| Formula | Space group | Theory | Remark | Alloy formation energy referenced to the Fd-3m phases of silicon and carbon [meV/atom] |
|---|---|---|---|---|
| Si5C3 | #215 | revPBE | - | 159.3 |
| 3C-SiC | - | PBEsol | doubtful | -248.2 |